crystal & case & functional & remark & result \\
\hline
amorphous SiO2 with 4.1 OH per nm² & band of the symmetric C-H stretch of CH2 bonded to C and N (2 modes per cell) at the reacting site after the step O-H* + SiMe3(NEt2) → O-SiMe2(NEt2)* + CH4, 1.5 nm² cell & r2SCAN+rVV10 & such values missed their lab check in r2SCAN+rVV10; one small patch, and a learned potential made the glass; the product may have lower forms & harmonic wavenumber of the band's lowest mode 2997 cm-1; harmonic wavenumber of the band's highest mode 3002 cm-1 \\
ruthenium(0001) carrying a quarter monolayer of oxygen in hcp hollows, (2×2) & band of the antisymmetric Ru-O stretch of O bonded to Hf and three Ru (2 modes per cell) at the reacting site after the step Hf(NMe2)4 → Hf(NMe2)3* + NMe2*, lateral cell size 1.0 nm² & r2SCAN+rVV10 & such values missed their lab check in r2SCAN+rVV10; the product may have lower forms & harmonic wavenumber of the band's lowest mode 353 cm-1; harmonic wavenumber of the band's highest mode 363 cm-1 \\
β-phase Si$_3$N$_4$ (0001) surface with areal densities of 6.0 NH$_2$/nm² and 6.0 NH/nm² & band of the symmetric N-H stretch of weakly hydrogen-bonded NH2 bonded to Si (2 modes per cell) at the reacting site after the step N-H* + Mo(NtBu)2(NMe2)2 → N-Mo(NtBu)2(NMe2)* + HNMe2, lateral cell size 1.5 nm² & r2SCAN+rVV10 & such values missed their lab check in r2SCAN+rVV10; the product may have lower forms & harmonic wavenumber of the band's lowest mode 3456 cm-1; harmonic wavenumber of the band's highest mode 3482 cm-1; harmonic wavenumber (as seen by a field normal to the surface) 3469 cm-1; harmonic wavenumber (as seen by a field parallel to the surface) 3479 cm-1 \\